Computed values

trigonal Al3NiPt [No. 156], (0001) plane strained biaxially by +3%, remaining dimensions unchanged by MACE-MPA-0 (machine-learned potential) => energy relative to the unstrained cell 24.79 meV/atom, mean in-plane stress, positive in tension 8.109 GPa
β1-ZnNi [No. 123], uniaxial [100] strain of +3%, laterally clamped by PET-OMat-S (machine-learned potential) => energy relative to the unstrained cell 6.836 meV/atom, uniaxial stress, positive in tension 5.806 GPa